Calculated properties

Q: What does r2SCAN+rVV10 give for Zn2NI (Pnma)?
A: The volume is 19.5 Å3/atom.

Task: estimate the DFT (r2SCAN) result for BaLaCu2O6 (P4/mmm).
Answer: magnetization M 0.00 μB per atom